| crystal | space group | case | functional | remark | result |
|---|---|---|---|---|---|
| gas-phase reaction AlH(CH3)2 → Al(CH3) + CH4 | - | - | optB88-vdW//PBE0-D3(BJ) | the same calculation in ωB97M-V missed its lab check on main-group barriers | activation enthalpy at 298 K (one step) 273.4 kJ mol⁻¹ |
| Ru (0001), bare | - | (1-ethyl-1,4-cyclohexadiene)(ethylbenzene)ruthenium adsorbed, slab cell with a surface area of 1.01 nm² | RPBE//r2SCAN+rVV10 | not checked against measurements; crowded by its periodic images; the adsorbed molecule has a nearly broken bond | adsorption energy for molecular (undissociated) adsorption, negative if favorable 0.35 eV |
| NH2 on CH2CHCH2/Mo(110) at a precoverage of 2.7 CH2CHCH2/nm² | - | lateral cell area: 1.12 nm² | RPBE//rev-vdW-DF2 | the same calculation in rev-vdW-DF2 missed its lab check on clean surfaces | formation energy ΔE_f with respect to gaseous NH3 and H2 -0.54 eV; shift in adsorption energy vs. the clean surface (positive if weaker) 0.20 eV |
| H–Br pair (neutral atoms, isolated) | - | lowest-lying state found, classical elastic scattering, repulsive part of the interaction, vs. relative kinetic energy | scalar-relativistic CCSD(T) | not checked against measurements | MTCS at 100 eV 0.921 Å²; MTCS at 300 eV 0.404 Å²; MTCS at 1000 eV 0.141 Å²; MTCS at 3000 eV 0.0450 Å² |
| Br⁻ + MoCl3Br⁺ ion-pair channel of gas-phase MoCl3Br2 under electron impact | - | - | B2GP-PLYP-D3(BJ)//ωB97X-D3(BJ) | not checked against measurements | 0 K thermochemical limit for the reaction 6.74 eV |
| planar-constrained hexagonal h-AlN with 8.33% of the cations replaced by Sc | - | Al44Sc4N48 SQS supercell, one configuration, coherent with wurtzite (0001) at -3% biaxial strain | DFT (LDA) | not checked against measurements | cell parameter a 3.032 Å; c-axis length 4.522 Å |
| Ge–Xe pair (neutral atoms, isolated) | - | lowest-energy electronic solution found, vs. two non-interacting atoms | scalar-relativistic Hartree-Fock | not checked against measurements | interatomic potential at 0.3 Å 10226.1 eV; interatomic potential at 0.35 Å 6933.3 eV; interatomic potential at 0.4 Å 4869.2 eV; interatomic potential at 0.45 Å 3425.1 eV; interatomic potential at 0.5 Å 2478.5 eV; interatomic potential at 0.6 Å 1404.0 eV |
| Cu (111), bare | - | HfI4 adsorbed on a full inhibitor layer of acetic acid (bound by AcOH → C2H3O2* + ½ H2; 6.7 per nm²), slab cell with a surface area of 1.48 nm² | transition-state theory on optB88-vdW//r2SCAN+rVV10 | not checked against measurements; with estimated vibrations | log10 of the rate constant for non-dissociative desorption in s⁻¹ at 150 °C 12.2 |
| HfO2 on Si(110) with a SiO2 interlayer | - | interface 2, the first interface of SiO2 with HfO2 | hybrid DFT (HSE06) | one small model of the interface; this method missed its lab check | valence-band-edge difference, amorphous SiO2 minus amorphous HfO2 -0.86 eV; conduction band offset, E_C(a-HfO2) − E_C(a-SiO2) -1.06 eV |
| the gas-phase dissociation AlH(NHtBu) → AlH + NHtBu | - | - | ωB97M-V//ωB97X-D3(BJ) | not checked against measurements | BDE(0 K) 2.64 eV |
| anatase TiO2 | - | manganese-on-titanium substitution, most stable configuration of each charge state | DFT (r2SCAN) | the supercell may bias an open shell's anisotropy; not checked against measurements | rate of change of the formation energy with equibiaxial tensile strain in (001), charge -2, Fermi level at the top of the valence band -156 meV/%; rate of change of formation energy with axial tensile strain, stress applied along [100] only, charge -2, electron chemical potential at the valence band maximum -63 meV/% |
| RuAl | #221 | fully relaxed (110)[1-11] shear deformation | DFT (r2SCAN) | not checked against measurements; approximate; only a few wavevectors were tested | true stress at the onset of the first instability (soft phonon mode) 16.8 GPa; γ_eng at first instability 18.4 % |